According to r2SCAN+rVV10, rhombohedral CsGeBr3 has a V/N of 35 Å³/atom.
According to r2SCAN+U, NaVF3 in Pnma has a V/N of 12 Å³/atom.
According to r²SCAN, Y2Co3 in Cmce has a V/N of 18 Å³/atom.
At the HSE06 level, AgI in F-43m shows a computed energy gap of 2.5 eV. In experiments on it, the band gap is 2.91 eV (sphalerite, 4 K, direct).